Calculated properties

compound & symmetry & method & magnetic anisotropy constant K (r²SCAN, self-consistent) [MJ/m³] & self-consistent r2SCAN magnetic anisotropy energy per magnetic atom [meV] \\
\hline
Pt$_{2}$CoFe & I4/mmm & r2SCAN with spin-orbit coupling, self-consistent & 10.23 & 1.744 \\
Cr$_{2}$Te$_{3}$ & P$\bar{3}$1c & r2SCAN with spin-orbit coupling, self-consistent & 0.96 & 0.387 \\
OsFe$_{3}$Zr$_{2}$ & P6$_{3}$/mmc & r2SCAN with spin-orbit coupling, self-consistent & 1.33 & 0.253 \\
PtFe & Imma & r2SCAN with spin-orbit coupling, self-consistent & 6.77 & 1.177 \\
MnTa$_{2}$B$_{4}$ & Immm & r2SCAN with spin-orbit coupling, self-consistent & 2.75 & 1.200 \\
CoFe$_{7}$Hf$_{4}$ & P$\bar{3}$m1 & r2SCAN with spin-orbit coupling, self-consistent & 1.94 & 0.262 \\